crystal & space group & method & computed band gap [eV] \\
\hline
TlAlMo$_2$O$_8$ & #164 & DFT-HSE06 & 5.25 \\
AuBr3 & P21/c & r2SCAN+rVV10 & 0.82 \\